First-principles data

Formula & System & Theory & Remark & Ground-state Bader charge of Zr [e] & Bader charge on Zr in the core-hole state, including the charge of the hole [e] & max–min spread in initial-state Zr 3d5/2 chemical shifts among like atoms [eV] \\
\hline
hydroxylated monoclinic ZrO2(-111), with 4.5 bridging OH per nm² & surface Zr atom (bonded to 6 O, and to O of the adsorbate; 1.5 Å below the adsorbate-free surface's top heavy atom; one of 2 alike) beside intact adsorbed RuO4, coverage 0.75 per nm² & r2SCAN on r2SCAN+rVV10 geometries & a bond of the surface opens & 2.66 & 2.71 & 0.15 \\